bare (0001)-oriented ruthenium surface, ordered monolayer of the amine C18H39N (R-NH2 → RNH2*, R = octadecyl), surface density 4.54 molecules per nm², 2 in each cell | r2SCAN+rVV10 on rev-vdW-DF2 geometries (remark: not checked against measurements) | reaction energy per molecule relative to the uncoated surface and gas-phase molecules (negative = favorable) -2.61 eV | work function of the bare surface 5.16 eV
bare (110)-oriented molybdenum surface, F atom (bonded to Ti) of intact adsorbed TiF4, adsorbed at a surface density of 0.89 × 10¹⁴ per cm² | r2SCAN+rVV10 | bond distance R(F–Ti) 1.77 Å | height above the topmost non-hydrogen atom of the adsorbate-free surface 3.5 Å
amorphous InZnO_x (In/Zn = 2/1), O atom (of a hydroxyl; neighbours Zn at 1.99 Å (which has 4 O), In at 2.30 Å (6 O), In at 2.46 Å (6 O); H at 0.983 Å; 0.98 Å from the defect) at interstitial H (charge +1; as a hydroxyl; nearest metals Zn at 2.4 Å, Zn at 2.6 Å, In at 2.7 Å, In at 2.9 Å and In at 2.9 Å), spectral broadening 1 eV, measured ZnO peak used as the energy calibration standard | LAK with a full core hole on r2SCAN geometries (remark: not checked against measurements; a learned potential made the glass) | peak absorption cross section at the oxygen K edge (1st peak out of 4) 1.01 Mb | absolute height of the 2nd of 4 peaks in the oxygen K-edge absorption spectrum 1.14 Mb | σ<sub>abs</sub> at the 3rd of 4 O K-edge peaks 0.86 Mb | O K-edge XAS peak cross-section (peak 4 of 4) 0.47 Mb
tetragonal TaAl<sub>3</sub> (tantalum trialuminide) in I4/mmm, D0_22, uniaxial-stress compression along [110], lateral stresses relaxed to zero | RPBE (remark: past the first instability in r2SCAN) | true compressive stress at 26% compression 245.0 GPa | true compressive stress at 28% compression 289.4 GPa | true compressive stress at 30% compression 338.7 GPa
thermal ALD of TiSi on Si-terminated TiSi(210) (axes b < c < a) from Ti(N(CH3)2)3Cp, then SiH4, doses: 10 Pa for 2 s then 100 Pa for 10 s, with 5 s purges | a mean-field microkinetic model on RPBE//rev-vdW-DF2 (worse than guessing on published processes) (remark: this model missed its lab check; the model has no sink for the precursor's carbon, so any that stays limits growth; no growth of TiSi; that may be false, as this functional puts deposition too far uphill) | net growth per cycle (GPC) of Si at 400 °C 0.00 atoms/nm² | net growth per cycle (GPC) of Ti at 400 °C 0.00 atoms/nm²
hydroxylated hexagonal La<sub>2</sub>O<sub>3</sub>(0001) (10.0 OH/nm²), surface O atom (bonded to H and 2 La, and to Ta of the adsorbate; 0.1 Å above the adsorbate-free surface's top heavy atom) beside the adsorbed product of the step O-Ta(NtBu)(NEt2)2* + H2O → O-Ta(NtBu)(NEt2)(OH)* + HNEt2 (earlier: Ta(NtBu)(NEt2)3 binds at O-H and loses NEt2 as HNEt2), adsorbed at a surface density of 0.83 × 10¹⁴ per cm² | HSE06 ΔSCF on r2SCAN+rVV10 geometries (remark: its lab check passed, but had no case like this; one of several forms of this termination; the surface is metastable, as it has a lower form; the substrate's O line converged slowly; the product may have lower forms; a little less sure, as it converged slowly) | ΔE<sub>B</sub>(O 1s) relative to the substrate line 2.73 eV
amorphous indium gallium zinc oxide with an atomic ratio of In:Ga:Zn = 1:2:1, O atom (bonded to 1 Ga and 2 Zn; 1.94 Å from the defect) at interstitial H (charge -1; as a hydroxyl; nearest metals Ga at 2.3 Å, Ga at 2.3 Å, Zn at 2.8 Å, Zn at 3.0 Å and In at 3.0 Å) | HSE06 on r2SCAN geometries (remark: such values missed their lab check; a learned potential made the glass; metals trap two of the electrons, and in HSE06 such forms are almost never as stable as charge +1; includes a lasting rearrangement of the glass) | C_Q (e²qQ/h) of ¹⁷O 5.38 MHz
reaction Ti(N(CH3)2)2Cl2(g) + 6 SiH3Cl(g) → TiSi2(s) + 4 SiH2Cl2(g) + 2 CH3NCH2(g) + 6 H2(g) | CCSD(T) with measured sublimation enthalpies and rev-vdW-DF2's formation energy of the solid | heat of reaction at 298 K (ΔH) 1.56 eV
H3O⁺-mediated Al–N bond hydrolysis in AlCl2(H2O)–NH2 (AlN cluster model) in aqueous solution, 3 extra explicit H2O, [etchant] = 1 M, hydrolysis pathway | ωB97M-V/SMD//B3LYP-D4 (remark: this method missed its lab check; includes the metal's uptake of water; the metal may hold too few waters) | reactant-complex free energy at 25 °C, referenced to the free reactants -22.8 kJ/mol | Gibbs energy of the transition state relative to the separated reactants (Al-N breaking and H transfer, 25 °C) 36.9 kJ/mol | ΔG<sub>PC</sub> relative to isolated reactants (T = 25 °C) -15.9 kJ/mol
HfO2 in Pca21, Ta on Hf's site next to interstitial H, charge -3, C1 symmetry, local vibrational mode: the 2nd highest of 3 | HSE06 at r2SCAN's lattice | ω<sub>harm</sub> 1325 cm^-1
amorphous In-Ga oxide (In:Ga = 1:2), Ga atom (bonded to 4 O at 1.80 to 1.90 Å) (the 5th highest in coupling of 5 such), defect-free, quenched sample 6 | r2SCAN with semicore states (remark: such values missed their lab check; a learned potential made the glass) | ⁷¹Ga quadrupole coupling C_Q (eQV_zz/h) -22.6 MHz
elementary step CN* -> C* + N* on the Rh(100) surface | r2SCAN+rVV10//rev-vdW-DF2 (remark: the same calculation in rev-vdW-DF2 missed its lab check) | activation energy (E<sub>a</sub>) relative to the adsorbed reactant state 1.72 eV